DFT results

Formula & Symmetry & System & Method & Remark & Formation energy E$_f$ [eV] \\
\hline
CuSn$_3$Zr$_5$ & P6$_3$/mcm & neutral vacancy on the Sn sublattice (VSn), 36-atom supercell, referenced to the pure elements & LDA & doubtful: it includes the strain energy of another functional's geometry & 4.49 \\